Ca3Al2Si3O12 in Ia-3d was studied in r2SCAN+rVV10, where its density equals 3.63 g/cm³, its energy above competing phases equals -43 meV/atom and its cohesive energy equals 6.51 eV/atom. Experiment gives it a density of 3.65 g/cm³ (grossular, single crystal).